Simulation summary

O vacancy in the vicinity of the a-Al₂O₃/a-ZrO₂ interface, 1.8 Å from interface 1 in a-ZrO₂, coordinated by 4 Zr by TASK (remark: one site in one model; shallow levels aren't counted; a lower structure may be missing) → stable charge with the Fermi level at the VBM of amorphous ZrO2 2 e, stable charge with the Fermi level at the CBM of amorphous ZrO2 0.00 e